First-principles data

Formula; Symmetry; Functional; Real part of the relative permittivity at 633 nm; ε_2 at 633 nm
La3MgCo; C2/m; r²SCAN; -5.5; 22